AlB2-type molybdenum diboride by r2SCAN meta-GGA => density of states within about 0.4 eV of the Fermi energy 0.470 states/eV per atom
CaCo4In6 (I-42m) by DFT (PBEsol) => total magnetic moment per atom 0.28 Bohr magnetons per atom
GdCuOSe (No. 129) by HSE06 hybrid DFT => theoretical energy gap 2.56 eV
La4GeP2Se (P2/m), neutral La vacancy (next to 2 Ge, 3 P and 1 Se), 32-atom cell by r2SCAN meta-GGA => average outward breathing displacement of the defect's nearest neighbours 0.088 Å, maximum atomic displacement in the host lattice 0.168 Å